Computed values

## Zn_Ru defect 0.2 Å beneath the CsCl-type RuSi(110) surface with mixed Ru/Si termination
RPBE on rescaled rev-vdW-DF2 geometries results
remark: the same calculation in rev-vdW-DF2 missed its lab check on pure metals
substitution energy (Zn taken from solid Zn, Ru returned to solid Ru): 1.11 eV
segregation energy (from the like site 4.2 Å deep, negative if this site is favored): -1.67 eV

## substitutional As at the Ir site 3.5 Å below the Si-terminated IrSi(011) surface, lattice parameters b < a < c
rev-vdW-DF2 results
remark: this method missed its lab check on pure metals; a whole plane shifted sideways, so it may depend on the slab's size
substitution energy (As taken from gaseous AsH3 minus 3/2 H2, Ir returned to solid Ir): 1.30 eV

## Hf_Ni substitutional defect 0.7 Å beneath the Ni-terminated (100) surface of δ-Ni$_2$Si, lattice parameters b < a < c
RPBE on rescaled rev-vdW-DF2 geometries results
remark: the same calculation in rev-vdW-DF2 missed its lab check on pure metals; the clean slab may be magnetic
substitution energy (Hf taken from solid Hf, Ni returned to ferromagnetic solid Ni): 0.63 eV

## substitutional Ag on one Al site 4.0 Å below the Al-terminated Al$_3$Ti(110) surface
r2SCAN+rVV10 on rescaled rev-vdW-DF2 geometries results
remark: the same calculation in rev-vdW-DF2 missed its lab check on pure metals
substitution energy (Ag taken from solid Ag, Al returned to solid Al): 1.61 eV

## C in place of one Ru atom in the top plane of the Ru(0001) surface, C relaxes off the site
rev-vdW-DF2 results
remark: this method missed its lab check on pure metals; metastable, as the impurity lies lower away from the site
substitution energy (C taken from gaseous CH4 minus 2 H2, Ru returned to solid Ru): 3.06 eV
segregation energy (from the like site 4.2 Å deep, negative if this site is favored): -1.46 eV

## Al in place of one W atom 5.1 Å below the Si-terminated tetragonal WSi2(112) surface
rev-vdW-DF2 results
remark: this method missed its lab check on pure metals
substitution energy (Al taken from solid Al, W returned to solid W): 2.20 eV

## substitutional sodium on an tantalum site in a-Ru$_{50}$Ta$_{50}$, site-averaged
r²SCAN results
remark: not checked against measurements; a learned potential made the glass; only 2 sites gave a value
substitution energy (against bulk Na and bulk Ta): 2.67 eV

## Sc in place of one Si atom 4.9 Å below the Ni/Si-terminated NiSi(111) surface, axes b < a < c
r2SCAN+rVV10 on rescaled rev-vdW-DF2 geometries results
remark: the same calculation in rev-vdW-DF2 missed its lab check on pure metals
substitution energy (Sc taken from solid Sc, Si returned to solid Si): 0.09 eV